Computed values

[r²SCAN + harmonic transition-state theory] In dangling bond with two As and two O back-bonds close to the interface between Al₂O₃ and the In-terminated InAs(001) surface, 1.0 Å into the InAs from interface 1, the upper cation-terminated (001) face of InAs against Al2O3, total charge 0, reaction: In• + HF → In-F + H (remark: one path at one site in one model; the released atom ends up bonded, not free; an end point may not be fully relaxed; may include a change elsewhere in the stack; a carrier stays in the bands, so the reacting atoms have another charge; only H's modes are counted; no tunnelling; not checked against measurements): ratio of reverse rate constants for H and D, kr(H)/kr(D), at 125 °C = 2.2, ratio of reverse rate constants for H and D, kr(H)/kr(D), at 400 °C = 1.8
[r²SCAN + harmonic transition-state theory] O vacancy close to an interface in the HfO₂:Al/SiO₂/Si(001) stack, 0.8 Å into the amorphous SiO2 from interface 2, the first interface of SiO2 with HfO2, total charge +1, reaction: among the atoms of Si-H-Si, a step that breaks Si-H, O-Si and Hf-O and forms Si-Si, O-Hf, O-Hf, O-H, O-Hf and O-Al (remark: one path at one site in one model; a more direct path may be much lower; the products have a lower arrangement; only H's modes are counted; no tunnelling; not checked against measurements): ratio of reverse rate constants for H and D, kr(H)/kr(D), at 125 °C = 4.2, ratio of reverse rate constants for H and D, kr(H)/kr(D), at 400 °C = 2.5
[r²SCAN + harmonic transition-state theory] a Ge dangling bond (backed by two Ge and one O) near the interface of Al2O3 on Ge(001), 0.3 Å into the Ge from interface 2, the lower (001) face of Ge against Al2O3, total charge 0, reaction: Ge-H → bare Ge + H on a nearby anion (remark: one path at one site in one model; the products have a lower arrangement; only H's modes are counted; no tunnelling; not checked against measurements): ratio of reverse rate constants for H and D, kr(H)/kr(D), at 125 °C = 3.6, ratio of reverse rate constants for H and D, kr(H)/kr(D), at 400 °C = 2.3
[r²SCAN + harmonic transition-state theory] near-interface Si dangling bond (back bonds: 2 Si, 1 O) in HfO₂ on Si(001), 0.6 Å into the Si from interface 2, the lower (001) face of Si against HfO2, total charge 0, reaction: among the atoms of Si-F + H2O, a step that breaks Si-F, Hf-O, O-Hf, Hf-O and O-H and forms Si-O, O-Hf, O-H, Hf-F and Hf-O (remark: one path at one site in one model; a more direct path may be much lower; an end point may not be fully relaxed; the products have a lower arrangement; only H's modes are counted; no tunnelling; not checked against measurements): ratio of reverse rate constants for H and D, kr(H)/kr(D), at 125 °C = 0.9, ratio of reverse rate constants for H and D, kr(H)/kr(D), at 400 °C = 1.1
[r²SCAN+rVV10 + harmonic transition-state theory] an O dangling bond (backed by two Al) near the interface of amorphous Al2O3 on monolayer MoS2, 1.7 Å into the amorphous Al2O3 from interface 1, total charge 0, reaction: O-H + H′2 → O-H′ + HH′ (remark: one path at one site in one model; an end point may not be fully relaxed; more than one step, with one saddle converged; only H's modes are counted; no tunnelling; not checked against measurements): ratio of reverse rate constants for H and D, kr(H)/kr(D), at 125 °C = 4.1, ratio of reverse rate constants for H and D, kr(H)/kr(D), at 400 °C = 3.1
[r²SCAN + harmonic transition-state theory] oxygen vacancy near the a-Al₂O₃/a-SiO₂ interface, 2.1 Å into the amorphous Al2O3 from interface 1, total charge +2, reaction: H in the O vacancy + H on a nearby anion → the vacancy + H2 (remark: one path at one site in one model; an end point may not be fully relaxed; may include a change elsewhere in the stack; only H's modes are counted; no tunnelling; not checked against measurements): ratio of reverse rate constants for H and D, kr(H)/kr(D), at 125 °C = 2.1, ratio of reverse rate constants for H and D, kr(H)/kr(D), at 400 °C = 2.0
[r²SCAN + harmonic transition-state theory] Ge DB backed by three Ge atoms near the Ge(001)/HfO₂ interface, 0.7 Å into the Ge from interface 2, the lower (001) face of Ge against HfO2, total charge +1, reaction: Ge-H → bare Ge + H in a nearby bond (remark: one path at one site in one model; an end point may not be fully relaxed; the path dips below its end; a carrier stays in the bands, so the reacting atoms have another charge; only H's modes are counted; no tunnelling; not checked against measurements): ratio of reverse rate constants for H and D, kr(H)/kr(D), at 125 °C = 1.8, ratio of reverse rate constants for H and D, kr(H)/kr(D), at 400 °C = 1.6